Relaxed structures from a DFT study of these cases:
- Sc in place of one Ni atom 0.1 Å below the Ni/Si-terminated NiSi(010) surface; axes b < a < c
- Sc in place of one Ni atom 3.3 Å below the Ni/Si-terminated NiSi(010) surface; axes b < a < c
- Sc in place of one Ni atom 5.0 Å below the Ni/Si-terminated NiSi(010) surface; axes b < a < c

They can include metastable forms, forms that only their symmetry keeps from distorting, and reference structures, such as a clean host or a free molecule. Many lattices were held, and may come from another functional. Learned potentials proposed many of the starting structures, and made any amorphous part.

A slab (27 Ni, 1 Sc and 28 Si atoms), relaxed in rev-vdW-DF2 with the first 16 atoms held:
56
Lattice="7.6088 0 0 -0.6272 7.5829 0 0 0 23.6" pbc="T T F"
Ni 6.301 1.15 5.5
Ni 0.941 2.583 5.5
Si 3.208 2.787 5.5
Si 6.317 3.427 5.5
Ni 2.183 4.942 5.5
Ni 4.431 6.374 5.5
Si 6.699 6.578 5.5
Si 2.199 7.218 5.5
Si 4.782 0.365 7.181
Si 0.283 1.005 7.181
Ni 2.55 1.209 7.181
Ni 4.799 2.641 7.181
Si 0.664 4.156 7.181
Si 3.774 4.796 7.181
Ni 6.041 5 7.181
Ni 0.681 6.433 7.181
Si 3.193 2.787 8.836
Si 6.324 3.415 8.837
Si 6.69 6.585 8.842
Si 2.202 7.207 8.838
Ni 6.294 1.141 8.869
Ni 0.929 2.571 8.871
Ni 2.17 4.931 8.867
Ni 4.423 6.364 8.879
Si 4.764 0.376 10.522
Si 0.289 0.996 10.537
Ni 2.555 1.21 10.524
Ni 4.799 2.646 10.517
Si 0.65 4.148 10.538
Si 3.765 4.758 10.519
Ni 6.048 4.995 10.518
Ni 0.683 6.439 10.521
Ni 4.427 6.345 12.127
Ni 6.313 1.143 12.206
Ni 0.92 2.572 12.222
Si 3.191 2.767 12.221
Si 6.309 3.409 12.198
Ni 2.164 4.937 12.178
Si 6.715 6.614 12.203
Si 2.186 7.223 12.227
Si 4.792 0.32 13.779
Si 3.776 4.714 13.841
Ni 6.033 5.036 13.791
Ni 2.554 1.199 13.93
Ni 4.808 2.609 13.876
Si 0.647 4.215 13.861
Ni 0.671 6.488 13.917
Si 0.196 1.026 14.042
Ni 0.912 2.649 15.409
Ni 2.188 4.887 15.405
Ni 4.4 6.293 15.379
Si 6.402 3.641 15.546
Si 2.313 7.172 15.547
Si 6.628 6.61 15.567
Si 3.251 2.821 15.689
Sc 5.574 1.227 16.186

A slab (27 Ni, 1 Sc and 28 Si atoms), relaxed in rev-vdW-DF2 with the first 16 atoms held:
56
Lattice="7.6088 0 0 -0.6272 7.5829 0 0 0 23.6" pbc="T T F"
Ni 6.301 1.15 5.5
Ni 0.941 2.583 5.5
Si 3.208 2.787 5.5
Si 6.317 3.427 5.5
Ni 2.183 4.942 5.5
Ni 4.431 6.374 5.5
Si 6.699 6.578 5.5
Si 2.199 7.218 5.5
Si 4.782 0.365 7.181
Si 0.283 1.005 7.181
Ni 2.55 1.209 7.181
Ni 4.799 2.641 7.181
Si 0.664 4.156 7.181
Si 3.774 4.796 7.181
Ni 6.041 5 7.181
Ni 0.681 6.433 7.181
Si 3.203 2.787 8.849
Si 6.316 3.409 8.836
Si 6.688 6.588 8.834
Si 2.209 7.205 8.833
Ni 6.288 1.139 8.871
Ni 0.93 2.567 8.873
Ni 2.175 4.934 8.861
Ni 4.423 6.369 8.875
Si 4.785 0.378 10.549
Si 0.261 0.967 10.54
Ni 2.545 1.19 10.51
Ni 4.807 2.652 10.547
Si 0.638 4.162 10.507
Si 3.783 4.786 10.516
Ni 6.054 5.005 10.507
Ni 0.675 6.442 10.515
Ni 0.92 2.551 12.135
Si 3.153 2.81 12.146
Si 6.33 3.444 12.227
Ni 2.17 4.956 12.161
Ni 4.437 6.352 12.171
Si 6.699 6.549 12.246
Si 2.173 7.22 12.224
Ni 6.334 1.139 12.262
Ni 4.755 2.641 13.72
Si 4.743 0.37 13.788
Si 0.692 4.147 13.763
Ni 2.551 1.251 13.853
Si 3.795 4.742 13.869
Ni 0.667 6.442 13.908
Si 0.302 1.013 14.021
Ni 6.093 4.959 13.962
Ni 1.072 2.666 15.417
Ni 2.148 4.953 15.444
Ni 4.33 6.384 15.353
Si 2.268 7.275 15.535
Si 3.374 2.878 15.625
Si 6.542 6.705 15.59
Sc 5.971 1.705 15.858
Si -0.157 4.484 16.063

A slab (27 Ni, 1 Sc and 28 Si atoms), relaxed in rev-vdW-DF2 with the first 16 atoms held:
56
Lattice="7.6088 0 0 -0.6272 7.5829 0 0 0 23.6" pbc="T T F"
Ni 6.301 1.15 5.5
Ni 0.941 2.583 5.5
Si 3.208 2.787 5.5
Si 6.317 3.427 5.5
Ni 2.183 4.942 5.5
Ni 4.431 6.374 5.5
Si 6.699 6.578 5.5
Si 2.199 7.218 5.5
Si 4.782 0.365 7.181
Si 0.283 1.005 7.181
Ni 2.55 1.209 7.181
Ni 4.799 2.641 7.181
Si 0.664 4.156 7.181
Si 3.774 4.796 7.181
Ni 6.041 5 7.181
Ni 0.681 6.433 7.181
Si 3.183 2.777 8.839
Si 6.324 3.41 8.832
Si 6.696 6.581 8.842
Ni 6.298 1.14 8.871
Ni 0.932 2.572 8.87
Ni 2.169 4.932 8.865
Ni 4.417 6.365 8.881
Si 2.191 7.223 8.855
Si 4.725 0.388 10.488
Si 0.328 0.989 10.513
Ni 4.771 2.649 10.516
Si 0.641 4.159 10.536
Si 3.745 4.747 10.525
Ni 6.034 4.988 10.478
Ni 0.707 6.447 10.523
Ni 2.567 1.217 10.602
Ni 6.305 1.147 12.094
Ni 4.437 6.367 12.056
Ni 0.925 2.588 12.226
Si 6.307 3.386 12.153
Ni 2.145 4.968 12.188
Si 6.685 6.567 12.153
Si 3.193 2.728 12.314
Si 2.167 7.271 12.374
Si 4.876 0.392 13.724
Si 3.826 4.871 13.724
Ni 6.084 4.944 13.71
Si 0.201 1.003 13.879
Si 0.709 4.204 13.945
Ni 0.551 6.453 13.869
Ni 4.706 2.708 14.04
Sc 2.645 0.684 15.066
Ni 2.336 5.404 15.312
Ni 0.903 2.589 15.435
Ni 6.175 1.02 15.482
Si 6.503 6.453 15.513
Si 6.425 3.339 15.597
Si 3.047 3.272 15.763
Ni 4.754 4.785 15.827
Si 4.062 6.901 16.102

A slab (27 Ni, 1 Sc and 28 Si atoms), relaxed in rev-vdW-DF2 with the first 16 atoms held:
56
Lattice="7.6088 0 0 -0.6272 7.5829 0 0 0 23.6" pbc="T T F"
Ni 6.301 1.15 5.5
Ni 0.941 2.583 5.5
Si 3.208 2.787 5.5
Si 6.317 3.427 5.5
Ni 2.183 4.942 5.5
Ni 4.431 6.374 5.5
Si 6.699 6.578 5.5
Si 2.199 7.218 5.5
Si 4.782 0.365 7.181
Si 0.283 1.005 7.181
Ni 2.55 1.209 7.181
Ni 4.799 2.641 7.181
Si 0.664 4.156 7.181
Si 3.774 4.796 7.181
Ni 6.041 5 7.181
Ni 0.681 6.433 7.181
Si 3.199 2.778 8.848
Si 6.318 3.398 8.823
Si 6.694 6.601 8.829
Si 2.204 7.213 8.843
Ni 6.288 1.137 8.877
Ni 0.934 2.562 8.867
Ni 2.178 4.935 8.859
Ni 4.418 6.371 8.878
Ni 6.035 5.013 10.447
Si 4.787 0.381 10.549
Si 0.288 0.99 10.548
Ni 4.792 2.651 10.54
Si 0.659 4.169 10.499
Si 3.753 4.778 10.542
Ni 0.686 6.444 10.512
Ni 2.557 1.186 10.559
Si 6.405 3.463 12.099
Si 6.627 6.575 12.134
Ni 6.361 1.142 12.232
Ni 0.947 2.58 12.184
Si 3.162 2.756 12.188
Ni 2.144 4.923 12.199
Ni 4.381 6.361 12.171
Si 2.141 7.23 12.298
Ni 4.888 2.73 13.591
Si 4.617 0.509 13.735
Ni 6.045 4.98 13.845
Ni 0.551 6.379 13.768
Si 0.621 4.117 13.893
Si 3.788 4.766 13.861
Si 0.566 1.205 14.058
Si 2.047 7.375 15.128
Ni 6.184 1.235 15.191
Sc 2.866 2.459 15.217
Si 6.483 6.805 15.23
Ni 2.099 5.068 15.36
Ni 4.279 6.467 15.363
Ni 0.296 2.926 15.674
Si 5.647 3.401 15.692
Si 3.885 4.665 16.687

A slab (27 Ni, 1 Sc and 28 Si atoms), relaxed in rev-vdW-DF2 with the first 16 atoms held:
56
Lattice="7.6088 0 0 -0.6272 7.5829 0 0 0 23.6" pbc="T T F"
Ni 6.301 1.15 5.5
Ni 0.941 2.583 5.5
Si 3.208 2.787 5.5
Si 6.317 3.427 5.5
Ni 2.183 4.942 5.5
Ni 4.431 6.374 5.5
Si 6.699 6.578 5.5
Si 2.199 7.218 5.5
Si 4.782 0.365 7.181
Si 0.283 1.005 7.181
Ni 2.55 1.209 7.181
Ni 4.799 2.641 7.181
Si 0.664 4.156 7.181
Si 3.774 4.796 7.181
Ni 6.041 5 7.181
Ni 0.681 6.433 7.181
Ni 6.28 1.15 8.846
Si 3.175 2.779 8.835
Si 6.347 3.454 8.849
Ni 4.433 6.346 8.848
Ni 0.929 2.587 8.901
Ni 2.166 4.921 8.872
Si 6.709 6.559 8.855
Si 2.187 7.198 8.853
Si 0.269 0.944 10.433
Ni 4.816 2.652 10.421
Si 4.69 0.342 10.466
Si 3.819 4.774 10.504
Ni 2.532 1.172 10.587
Ni 6.09 5.053 10.57
Ni 0.707 6.425 10.567
Si 0.702 4.106 10.664
Ni 6.181 1.132 12.006
Si 3.301 2.818 12.127
Si 6.382 3.394 12.151
Ni 2.273 4.947 12.197
Ni 4.423 6.375 12.173
Si 6.721 6.713 12.294
Si 2.201 7.256 12.424
Sc 0.97 1.797 12.907
Si 5.083 0.363 13.843
Ni 4.839 2.687 13.775
Si 0.74 4.326 13.825
Ni 6.109 5.006 13.798
Si 3.847 4.869 13.987
Ni 0.574 6.654 14.075
Ni 2.925 0.94 14.479
Ni 1.075 2.621 15.39
Si 6.466 3.152 15.389
Si -0.006 0.686 15.455
Ni 5.47 6.655 15.495
Si 3.335 2.911 15.629
Ni 2.142 4.949 15.568
Ni 5.105 1.374 15.892
Si 3.194 6.908 15.864
Si -0.208 5.366 15.993

A slab (27 Ni, 1 Sc and 28 Si atoms), relaxed in rev-vdW-DF2 with the first 16 atoms held:
56
Lattice="7.6088 0 0 -0.6272 7.5829 0 0 0 23.6" pbc="T T F"
Ni 6.301 1.15 5.5
Ni 0.941 2.583 5.5
Si 3.208 2.787 5.5
Si 6.317 3.427 5.5
Ni 2.183 4.942 5.5
Ni 4.431 6.374 5.5
Si 6.699 6.578 5.5
Si 2.199 7.218 5.5
Si 4.782 0.365 7.181
Si 0.283 1.005 7.181
Ni 2.55 1.209 7.181
Ni 4.799 2.641 7.181
Si 0.664 4.156 7.181
Si 3.774 4.796 7.181
Ni 6.041 5 7.181
Ni 0.681 6.433 7.181
Si 3.172 2.779 8.827
Si 6.325 3.397 8.815
Ni 4.451 6.37 8.819
Si 6.724 6.63 8.835
Si 2.234 7.164 8.806
Ni 6.303 1.14 8.883
Ni 0.91 2.568 8.918
Ni 2.148 4.902 8.894
Ni 6.038 5.049 10.385
Si 4.805 0.334 10.531
Ni 2.579 1.147 10.462
Ni 4.756 2.608 10.517
Si 3.823 4.777 10.456
Ni 0.688 6.433 10.527
Si 0.311 1.035 10.601
Si 0.615 4.094 10.652
Ni 2.241 4.977 12.029
Si 3.044 2.697 12.136
Si 6.18 3.473 12.07
Ni 4.442 6.354 12.171
Si 6.712 6.493 12.231
Si 2.164 7.232 12.239
Ni 6.372 1.115 12.259
Sc 0.753 3.503 13.524
Ni 4.8 2.588 13.706
Si 3.719 4.708 13.765
Si 4.759 0.32 13.86
Ni 6.03 4.9 13.937
Ni 0.678 6.285 13.904
Si 0.364 0.832 13.993
Ni 2.578 1.224 13.978
Ni 4.332 6.23 15.344
Ni 6.271 1.137 15.359
Si 3.273 2.884 15.519
Ni 2.212 4.86 15.484
Si 2.288 7.135 15.544
Si 6.505 6.66 15.586
Ni 0.932 2.547 15.727
Si 5.84 3.304 15.702
Si 0.078 4.774 16.054

A slab (27 Ni, 1 Sc and 28 Si atoms), relaxed in rev-vdW-DF2 with the first 16 atoms held:
56
Lattice="7.6088 0 0 -0.6272 7.5829 0 0 0 23.6" pbc="T T F"
Ni 6.301 1.15 5.5
Ni 0.941 2.583 5.5
Si 3.208 2.787 5.5
Si 6.317 3.427 5.5
Ni 2.183 4.942 5.5
Ni 4.431 6.374 5.5
Si 6.699 6.578 5.5
Si 2.199 7.218 5.5
Si 4.782 0.365 7.181
Si 0.283 1.005 7.181
Ni 2.55 1.209 7.181
Ni 4.799 2.641 7.181
Si 0.664 4.156 7.181
Si 3.774 4.796 7.181
Ni 6.041 5 7.181
Ni 0.681 6.433 7.181
Ni 6.264 1.151 8.806
Si 6.343 3.445 8.842
Si 6.698 6.564 8.833
Si 2.222 7.191 8.839
Si 3.192 2.785 8.856
Ni 2.167 4.926 8.877
Ni 4.432 6.35 8.862
Ni 0.925 2.589 8.962
Si 0.212 0.884 10.403
Si 4.78 0.363 10.527
Ni 2.583 1.164 10.512
Ni 4.862 2.65 10.476
Si 3.78 4.798 10.536
Ni 6.038 5.06 10.537
Si 0.628 4.181 10.622
Ni 0.698 6.438 10.565
Si 3.481 2.815 12.233
Si 6.25 3.48 12.248
Ni 4.419 6.396 12.236
Ni 6.278 1.123 12.281
Ni 2.24 4.927 12.253
Si 6.717 6.623 12.281
Si 2.198 7.253 12.299
Sc 1.028 2.244 12.439
Si 4.847 0.31 14.023
Ni 4.84 2.638 14.034
Si 0.653 4.32 13.999
Si 3.785 4.816 13.992
Ni 6.032 5.076 13.958
Ni 0.672 6.522 14.019
Ni 2.657 1.096 14.148
Si 0.076 0.812 14.363
Ni 0.947 2.595 15.381
Si 3.187 2.835 15.617
Si 6.448 3.408 15.574
Ni 2.189 4.888 15.593
Ni 4.412 6.299 15.63
Ni 6.066 1.118 15.789
Si 2.309 7.117 15.754
Si 6.669 6.49 15.891

A slab (27 Ni, 1 Sc and 28 Si atoms), relaxed in rev-vdW-DF2 with the first 16 atoms held:
56
Lattice="7.6088 0 0 -0.6272 7.5829 0 0 0 23.6" pbc="T T F"
Ni 6.301 1.15 5.5
Ni 0.941 2.583 5.5
Si 3.208 2.787 5.5
Si 6.317 3.427 5.5
Ni 2.183 4.942 5.5
Ni 4.431 6.374 5.5
Si 6.699 6.578 5.5
Si 2.199 7.218 5.5
Si 4.782 0.365 7.181
Si 0.283 1.005 7.181
Ni 2.55 1.209 7.181
Ni 4.799 2.641 7.181
Si 0.664 4.156 7.181
Si 3.774 4.796 7.181
Ni 6.041 5 7.181
Ni 0.681 6.433 7.181
Si 3.225 2.911 8.707
Ni 6.226 1.137 8.84
Ni 0.869 2.61 8.862
Si 6.287 3.43 8.864
Ni 2.14 4.929 8.923
Ni 4.444 6.303 8.891
Si 6.694 6.56 8.86
Si 2.231 7.165 8.862
Si 4.825 0.291 10.608
Si -0.028 0.959 10.611
Ni 4.783 2.655 10.62
Si 0.632 4.122 10.621
Si 3.751 4.759 10.607
Ni 6.045 4.962 10.612
Ni 0.61 6.451 10.604
Sc 2.444 1.468 10.663
Ni 2.158 4.897 12.307
Ni 4.448 6.291 12.33
Si 2.242 7.112 12.338
Ni 6.211 1.147 12.388
Ni 0.867 2.632 12.385
Si 6.267 3.441 12.385
Si 6.692 6.551 12.351
Si 3.313 2.93 12.576
Ni 2.558 1.178 13.895
Si 0.279 0.987 14.008
Ni 0.658 6.437 14.037
Si 4.781 0.357 14.069
Si 0.649 4.183 14.057
Si 3.775 4.852 14.103
Ni 6.045 5.009 14.086
Ni 4.841 2.66 14.194
Ni 6.318 1.12 15.611
Ni 0.931 2.525 15.557
Ni 2.14 4.919 15.619
Si 3.141 2.816 15.701
Si 6.456 3.42 15.742
Ni 4.395 6.387 15.653
Si 6.675 6.646 15.72
Si 2.231 7.228 15.659
